Calculated properties

GGA-PBEsol run on Hf0.5Zr0.5O2 (polar orthorhombic Pca2₁) doped with Zn on 3.12% of the cation sublattice and charge-balanced by vacancies on 1.56% of O sites, (001) film at 0% biaxial strain, one quasi-random Zr16Hf15ZnO63 cell (remark: not checked against measurements) finished: a-axis lattice constant = 5.236 Å, cell parameter b = 5.033 Å, c lattice parameter = 5.069 Å
r2SCAN with HSE06 band edges run on c-In2O3, Fe at an interstitial site (Fe_i), in the growth that favours it most, with chemical potentials relative to the elements of 0 eV for Fe (remark: a lower state may be missing; an unsure finite-size correction; not checked against measurements) finished: defect formation energy of the +4 charge state for EF at the valence band edge = -4.76 eV, defect formation energy of the +3 charge state for EF at the valence band edge = -4.47 eV, formation energy for EF in the middle of the band gap = -0.56 eV